Crystal & Symmetry & System & Method & Remark & Smallest-magnitude principal component of A(²⁷Al) [MHz] & Aluminum-27 A-tensor principal value ranked second by magnitude [MHz] & Largest-magnitude principal component of A(²⁷Al) [MHz] \\
\hline
α-aluminum(III) oxide & No. 167 & vacancy–hydrogen defect pair (V$_\text{Al}$–H$_\text{i}$), charge -1, spin 1/2, about C1 symmetry, nucleus: Al with 6 O at 1.85 to 1.97 Å, 3.99 Å from the atom with the most spin & HSE06 & the isotropic part lacks core polarization & 2.17 & 2.24 & 7.98 \\